{"compound": "thorium diantimonide", "space_group": "P4/nmm", "system": "biaxially strained by +1.5% in the (110) plane", "method": "r2SCAN", "remark": "without LO-TO splitting", "highest zone-center phonon [cm⁻¹]": 141}
{"compound": "InGaPSb", "space_group": "R3m", "method": "LDA", "density of states within about 0.2 eV of the Fermi level [states/eV per atom]": 0.154, "mean Fermi velocity [10⁵ m/s]": 3.876}
{"compound": "SnPbZrHfO6", "space_group": "Imm2", "method": "PBEsol", "density [g/cm³]": 8.122, "mean distance to the nearest neighbour [Å]": 2.111, "lattice constant a [Å]": 5.778, "lattice constant b [Å]": 5.792, "lattice constant c [Å]": 8.450, "mean distance from the Hf site to its 5 nearest neighbours [Å]": 2.043}
{"compound": "LiInIr4O8", "space_group": "F-43m", "system": "+2% biaxial strain in the (001) plane", "method": "PET-MAD-S 1.6 (machine-learned potential)", "volume [Å³ per atom]": 12.1}
{"compound": "HgAl2Se4", "space_group": "Fd-3m", "method": "PBE", "remark": "doubtful", "calculated band gap [eV]": 0.35}
{"compound": "tetragonal potassium niobate", "system": "biaxially strained by +0.75% in the (001) plane", "method": "PBE", "mean electronic relative permittivity": 6.022, "long-wavelength refractive index (mean over directions)": 2.454, "birefringence (extraordinary less ordinary index)": -0.105, "experiment": "unstrained KNbO3 (Amm2): electronic permittivity = 4.5 (single crystal, at 1060 nm, square of refractive index at 1.06 um), refractive index = 2.33 (at 633 nm); unstrained KNbO3 (orthorhombic, Amm2): size of the birefringence = 0.1789 (single crystal, at 532 nm)"}
{"compound": "rhombohedral lanthanum ferrite", "method": "PBE+U", "lattice constant a [Å]": 5.632, "lattice constant c [Å]": 13.55}
{"compound": "Ge2N2O", "space_group": "Cmc2_1", "system": "-1.2% [001] uniaxial strain", "method": "PBE", "electron effective mass [electron masses]": 0.32}